DFT results

orthorhombic TaTi3Si4 in No. 47, W(Ti) (site 2 of 3), 1 out of 12 / DFT-PBEsol / near-Fermi-level density of states (DOS, window half-width ≈ 0.4 eV) 0.577 states/eV per atom
WTi4C5 in R-3m / PW91 / near-Fermi-level density of states (DOS, window half-width ≈ 0.4 eV) 0.252 states/eV per atom
cubic Laves phase NbCr2, Ta(Nb), dopant: Ta, 12.5% / DFT-PBEsol (remark: doubtful) / near-Fermi-level density of states (DOS, window half-width ≈ 0.4 eV) 1.004 states/eV per atom
Sn2MgO3 in Cmme / rev-vdW-DF2 / near-Fermi-level density of states (DOS, window half-width ≈ 0.4 eV) 0.049 states/eV per atom
tetragonal CaCdBiF in No. 129, Sn(Bi), 1 out of 8 / DFT-PBEsol / near-Fermi-level density of states (DOS, window half-width ≈ 0.4 eV) 0.118 states/eV per atom
trigonal TaCrAlC in No. 164, Ti(Ta), dopant: Ti, 12.5% / DFT (r2SCAN) (remark: doubtful: the average over energy may be far from the value at the Fermi level itself, and can even change the other way) / near-Fermi-level density of states (DOS, window half-width ≈ 0.4 eV) 0.477 states/eV per atom
SrCu4As2 in R-3m / DFT (r2SCAN) / near-Fermi-level density of states (DOS, window half-width ≈ 0.4 eV) 0.202 states/eV per atom
W3Au in Fm-3m / DFT-PBE / near-Fermi-level density of states (DOS, window half-width ≈ 0.4 eV) 1.041 states/eV per atom
orthorhombic Ta3Nb3Ga4 in No. 38, Sn(Ga) (site 1 of 3), dopant: Sn, 25% / DFT-PBE / near-Fermi-level density of states (DOS, window half-width ≈ 0.4 eV) 0.402 states/eV per atom
fluorite-type PtGa2 in No. 225 / DFT (r2SCAN) (remark: doubtful) / near-Fermi-level density of states (DOS, window half-width ≈ 0.4 eV) 0.316 states/eV per atom
NiCr2O4 in Fd-3m, neutral Cr-on-Ni antisite, 28-atom cell / DFT (r2SCAN) (remark: doubtful: the cells may differ in a second way, such as a distortion that only some of them made, so their differences needn't come from the stated change) / near-Fermi-level density of states (DOS, window half-width ≈ 0.4 eV) 0.312 states/eV per atom
face-centered cubic Pt, Au(Pt), 1 out of 27 / LAK (remark: doubtful) / near-Fermi-level density of states (DOS, window half-width ≈ 0.4 eV) 1.364 states/eV per atom
CuPt-ordered Ga2AsSb, P(As), 1 out of 7 / DFT (r2SCAN) (remark: doubtful) / near-Fermi-level density of states (DOS, window half-width ≈ 0.4 eV) 0.021 states/eV per atom
orthorhombic Ga3BP3Sb in No. 25, N(P) (site 3 of 3), 1 out of 12 / optB88-vdW / near-Fermi-level density of states (DOS, window half-width ≈ 0.4 eV) 0.176 states/eV per atom
hexagonal NbWS4 in No. 187, ε_biaxial = +3%, strain plane (0001) / rSCAN (remark: doubtful) / near-Fermi-level density of states (DOS, window half-width ≈ 0.4 eV) 0.363 states/eV per atom
cubic Laves phase ScIr2, V(Ir)[0], 24-atom simulation cell / DFT-PBE / near-Fermi-level density of states (DOS, window half-width ≈ 0.4 eV) 0.777 states/eV per atom